Computed values

Crystal	Symmetry	Theory	Bulk modulus B$_0$ [GPa]	measured
MgZnSe2	P63mc	LDA	60	-
monoclinic CdO$_8$W$_2$Zn	P2	SevenNet-l3i5 (machine-learned potential)	114	-
L12 MnNi3	Pm-3m	SevenNet-l3i5 (machine-learned potential)	181	-
diamond-cubic Ge	Fd-3m	PBEsol	68	bulk modulus = 75 GPa (diamond, single crystal, adiabatic)